DFT results

Li2GeSe3 in Imm2, orthorhombic, (001) biaxial strain, ε = +2% by DFT-r2SCAN -> elastic strain energy 2.742 meV atom⁻¹, average in-plane stress (tensile positive) 0.910 GPa
Ca-Mg-Cu compound CaMg2Cu2 in I4/mmm, tetragonal by DFT-r2SCAN -> E_f -0.06 eV per atom
Sr2LuWO6 in C2/m by DFT-PBEsol -> frequency of the lowest Γ-point optical mode (negative values denote imaginary frequencies) 69.46 1/cm
ordered WGe0.5Si1.5 in C2, monoclinic by DFT-r2SCAN -> density of states within about 0.2 eV of the Fermi energy 0.308 states/eV per atom, unscreened plasma energy averaged over polarisation directions 2.922 eV, ρ_0λ averaged over transport directions 25.48 10⁻¹⁶ Ω m²